First-principles data

| Formula | Space group | Case | Method | Remark | Net moment [μB per atom] |
|---|---|---|---|---|---|
| H<sub>4</sub>FeMnO<sub>4</sub> | P2/m | - | optB86b-vdW | not the ground state | 0.9 |
| Ti3ReS8 | P-6m2 | at 0.5 GPa | DFT (PBEsol) | - | 0.0 |